First-principles data

The reaction O-H* + RuO4 → O-RuO3(OH)* at a full inhibitor layer of 2,2,6,6-tetramethyl-3,5-heptanedione (enol) (bound by Hthd + OH* → C11H19O2* + H2O; 1.4 per nm²), less one molecule per cell, on amorphous SiO2 with 4.1×10¹⁴ OH/cm² (1.45 nm² cell) was studied in r²SCAN+rVV10 (remark: not checked against measurements; one patch of a glass that a learned potential made; the slab has a lower form), where its energy of the transition state with respect to the separated reactants equals 0.66 eV, its activation energy Ea referenced to the adsorbed state equals 1.27 eV, its shift of the transition-state energy by the inhibitor, inhibited less uninhibited surface, each at its best site equals 0.02 eV and its ΔE, separated reactants → adsorbed products equals 0.48 eV. Within scalar-relativistic r²SCAN, an isolated Li⁰–Os⁰ atom pair (lowest electronic state found, spin-unrestricted) is found to have a ⟨S²⟩ at 0.9 Å of 0.76, a ⟨S²⟩ at 1 Å of 0.76, a ⟨S²⟩ at 1.1 Å of 0.76, a ⟨S²⟩ at 1.2 Å of 0.77, a ⟨S²⟩ at 1.3 Å of 3.83 and a ⟨S²⟩ at 1.4 Å of 3.83. Within r²SCAN+rVV10//rev-vdW-DF2, CHCHCHCHCH adsorbed on Rh(111) with an O precoverage of 9.9 nm⁻² (1.01 nm² cell) (remark: the same calculation in rev-vdW-DF2 missed its lab check on clean surfaces; the layer rearranges into a higher form than its reference, and a lower one may exist; the search may have missed a lower arrangement of the layer; the slab's lower magnetic state isn't used) is found to have a ΔEf [CH4(g)/H2(g) reference] of 6.71 eV and an adsorption energy relative to that on the clean surface (positive = destabilized) of 2.38 eV. an isolated He⁰–Pb⁰ atom pair (lowest electronic state found, relative to the separate atoms) was studied in scalar-relativistic MP2 (remark: not checked against measurements; lacks spin-orbit coupling, which matters here), where its interatomic potential at 1.2 Å equals 12.14 eV, its interatomic potential at 1.3 Å equals 8.096 eV, its interatomic potential at 1.4 Å equals 5.438 eV, its interatomic potential at 1.5 Å equals 3.671 eV, its interatomic potential at 1.6 Å equals 2.485 eV and its interatomic potential at 1.8 Å equals 1.134 eV. an antiparallel bilayer of PtSe2 midway between AbC AcB and AbC BaC stacking (under a vertical pressure of 1 GPa, sites lettered from the bottom, anions in capitals) was studied in LDA (remark: not checked against measurements), where its stacking energy (enthalpy) referenced to AbC AcB equals 47.16 meV per unit cell and its vdW gap d_vdW (atomic plane to atomic plane) equals 2.692 Å. Within ωB97M-V//ωB97X-D3(BJ), gaseous Ir(NMe2)2 (name: bis(dimethylamido)iridium) (remark: not checked against measurements) is found to have a vertical electron affinity EA_v of 0.94 eV, an adiabatic EA of 1.04 eV and a vertical detachment energy (VDE) of the anion of 1.01 eV. Within HSE06 on r²SCAN geometries, an In atom (neighbours O at 2.02, 2.15, 2.15, 2.23 and 2.37 Å; nearest metal Zn at 2.96 Å; 2.27 Å from the defect) at an O vacancy holding one H (charge 0; as H on metal; the missing O was bonded to 1 In, 1 Ga and 2 Zn; nearest metals In at 1.7 Å, In at 2.2 Å, In at 2.3 Å, Zn at 2.9 Å and Ga at 3.4 Å) in amorphous indium gallium zinc oxide with an atomic ratio of In:Ga:Zn = 4:2:3 (remark: not checked against measurements; a learned potential made the glass; this method's Ga and In couplings were 30 to 70% too small in two measured radicals; the isotropic part lacks core polarization; this form is never the stable one in HSE06) is found to have an A_iso(¹¹⁵In) of 587 MHz, a ¹¹⁵In HFCC (smallest-magnitude principal component) of 549 MHz, a principal hyperfine parameter Aii of ¹¹⁵In (second largest in magnitude) of 550 MHz and a ¹¹⁵In hyperfine coupling tensor principal component (largest in magnitude) of 664 MHz. the aqueous reaction Si(OH)3-N(SiH3)2 + OH⁻ (Si–N scission, SiN_x cluster model) (3 further explicit waters, etchant at 1 mol/L, an alternative to the lowest path found, associative path) was studied in DLPNO-CCSD(T)/CBS//B3LYP-D4 plus ωB97M-V/SMD solvation (remark: this method missed its lab check; ωB97M-V's Si-N barriers are far below those from measured etch rates), where its ΔG‡ at 25 °C (maximum rise in G from the reactants or any prior minimum) equals 85.0 kJ/mol. Within RPBE//r²SCAN+rVV10, the etch reaction ZrF4(s) + 4 CH4(g) → Zr(CH3)4(g) + 4 HF(g) of ZrF4 (bulk) (C2/c) (remark: only r2SCAN+rVV10 has a lab check's verdict) is found to have an overall reaction energy per atom removed of 10.15 eV. Within ωB97M-V//ωB97X-D3(BJ), the gas-phase dissociative ionization e⁻ + Ni(OMe)2 → Ni(OMe) + OCH3⁺ (rearranged) + 2 e⁻ (remark: not checked against measurements) is found to have a thermodynamic threshold (T = 0 K) of 10.75 eV. Within r²SCAN-D4/SMD//B3LYP-D4, the aqueous cleavage of the Ge-Ge bond of GeH3-GeH3 (a cluster model of germanium) by OH⁻ (3 further explicit waters, etchant at 1 mol/L, direct path with no adduct) (remark: this method missed its lab check) is found to have a Gibbs free energy of the reactant complex relative to the separated reactants at 25 °C of 32.3 kJ/mol, a ΔG(TS1) vs. separated reactants (Ge-O forms, Ge-Ge breaks, H transfer, 25 °C) of 92.7 kJ/mol, a relative free energy of the post-cleavage intermediate carrying a new group on its center (25 °C, sum of isolated reactants set to zero) of 78.8 kJ/mol, a G(TS2) − G(separated reactants) for H transfer at 25 °C of 89.7 kJ/mol and a Gibbs energy ΔG of the post-reactive complex relative to the reactants at infinite separation (25 °C) of 33.5 kJ/mol. Within rev-vdW-DF2//r²SCAN+rVV10, the reaction AlCl3(g) + H* → AlCl2* + HCl(g) (exchange with a surface group; the molecule's Cl atom bonds to the surface group's H atom, and the rest of the molecule stays on the surface) at a surface Al atom on H-covered AlN(0001) (H on three top atoms in four, 1.00 nm² cell) (remark: not checked against measurements; a higher saddle may lie on the way; a lower path may exist; the barrier may be largely the molecule's release from another site) is found to have an Ea (relative to the adsorbed state) of 2.69 eV, an ETS − E(separated reactants) of -0.10 eV and a reverse reaction barrier relative to the adsorbed product state of 0.59 eV. interstitial O at the Σ5 (210)[001] symmetric tilt grain boundary in fcc Cu (one O atom per 0.14 nm² of boundary, pulled along its normal at 0 K with the lateral lattice held, 30-site bicrystal 3.6 Å across at its narrowest with boundaries 12 Å apart, strain counted from the clean bicrystal's length, tension positive) was studied in r2SCAN, where its normal stress at 0% strain equals -5.9 GPa and its normal stress at 3% strain equals 0.8 GPa. an isolated P⁰–Y⁰ atom pair (lowest electronic state found, classical scattering by the repulsive part of the potential, Y striking P at rest, by laboratory energy) was studied in scalar-relativistic r²SCAN (remark: not checked against measurements), where its nuclear stopping cross section per target atom at a projectile energy of 387 eV equals 588 eV Å², its nuclear stopping cross section per target atom at a projectile energy of 1161 eV equals 1040 eV Å², its nuclear stopping cross section per target atom at a projectile energy of 3870 eV equals 1650 eV Å² and its nuclear stopping cross section per target atom at a projectile energy of 11611 eV equals 2350 eV Å². Within r2SCAN, an O atom (bonded to 2 Ga and 1 Zn; 2.80 Å from the defect) at an O vacancy holding one H (charge -1; as H on metal; the missing O was bonded to 1 In and 2 Ga; nearest metals Ga at 2.0 Å, In at 2.1 Å, Ga at 2.2 Å, Ga at 2.6 Å and Ga at 3.4 Å) in amorphous indium gallium zinc oxide with an atomic ratio of In:Ga:Zn = 2:3:1 (remark: such values missed their lab check; a learned potential made the glass; it may ionize in a larger cell; metals trap two of the electrons, and in HSE06 such forms are almost never as stable as charge +1) is found to have a NQCC C_Q for ¹⁷O of 5.31 MHz and an asymmetry parameter η of the electric field gradient tensor of 0.31. adsorbed HBr on rutile TiO2(110) after fluorination to 5.2 terminal plus 5.2 bridging F per nm² (coverage 0.87 per nm², intact) was studied in RPBE-D3//r²SCAN+rVV10 (remark: not checked against measurements; depends on the slab's thickness; the surface is metastable, as it has a lower form), where its adsorption energy (negative if bound) equals -0.21 eV. Within r2SCAN, a Zn atom (bonded to 4 O; 3.34 Å from the defect) at interstitial H (charge +1; as a hydroxyl; nearest metals Zn at 2.4 Å, Zn at 2.5 Å, Zn at 2.6 Å, Zn at 2.8 Å and Zn at 2.9 Å) in amorphous indium gallium zinc oxide with an atomic ratio of In:Ga:Zn = 1:3:6 (remark: not checked against measurements; a learned potential made the glass; includes a lasting rearrangement of the glass; without the cell's charged background, about 0.2 eV higher per unit of positive charge; with the core hole its sign may differ) is found to have an initial-state contribution to the Zn 1s binding energy shift from the average over Zn atoms in the defect-free film of -0.48 eV and a defect-induced initial-state shift in the Zn 1s binding energy of the same atom of -0.03 eV. Within PBE0-D3(BJ)//ωB97X-D3(BJ), the electron-induced heterolytic cleavage HfCl2Br → HfClBr⁺ + Cl⁻ in the gas phase (remark: not checked against measurements) is found to have a thermodynamic threshold (T = 0 K) of 9.06 eV. Within PBEsol, antipolar orthorhombic (Pbca) HfO2 with Sn on 6.25% of the cation sites and uncompensated vacancies on 3.12% of the O sites (stress-free, one quasi-random Hf30Sn2O62 cell) (remark: not checked against measurements) is found to have a shortest cell edge in the pseudocubic setting of 4.973 Å, a pseudocubic lattice parameter bpc, with apc ≤ bpc ≤ cpc of 5.072 Å and a long-axis lattice parameter of the pseudocubic cell of 5.225 Å. Within LC-ωPBE-D3(BJ)/SMD//B3LYP-D4 with no outer waters, the conversion of [Si(C2H4NO2)(OH)3] to [Si(C2H4NO2)2(OH)2] in water with uptake of C2H5NO2 and release of H2O (ligand, in any protonation state: glycinate) (remark: not checked against measurements, and ωB97M-V/SMD's mean absolute error on binding constants is 8.1 log units) is found to have a logarithm of the equilibrium constant (log_10 K) at 25 °C of 2.4. Within transition-state theory on optB88-vdW//r²SCAN+rVV10 (no better than guessing on published processes), the initial uptake of MoOF4 after the inhibitor bis(dimethylamino)dimethylsilane (100 Pa; a layer with a one-molecule gap in each cell wherever it stays) on bare TiN(100) versus amorphous SiO2 with 4.1 OH per nm² (precursor at 10 Pa) (remark: r2SCAN+rVV10 missed its lab check on sticking probabilities; first steps on ideal surfaces, not a film's selectivity; one patch of a glass that a learned potential made; the slab has a lower form; this approach missed its lab check on selectivity) is found to have a log₁₀(r(TiN(100))/r(SiO2)), T = 250 °C of 4.5. Within rev-vdW-DF2, CH2C* → CH2* + C* on Pt(111) (remark: this method missed its lab check) is found to have an Ea from the adsorbed reactant of 2.04 eV. Within HSE06 on r²SCAN geometries, substitutional Ca solute on the Ga site at the (0001) deformation fault (I2) in hexagonal GaN (P63mc, hexagonal) (charge -1) (remark: not checked against measurements) is found to have a dopant segregation energy at the site closest to the fault plane, taken from the side of the polar fault with the lower dopant energy, negative values meaning segregation is favored of 0.228 eV and a minimum segregation energy over sites near the planar fault, for the side of the polar fault on which the defect has the lower energy, negative if bound to the fault of 0.153 eV. Within CCSD(T)//PBE0-D3(BJ), the gas-phase reaction ZnMe(NHMe) → ZnMe + NHMe (remark: not checked against measurements) is found to have an enthalpy of bond dissociation at 298 K of 332.0 kJ/mol.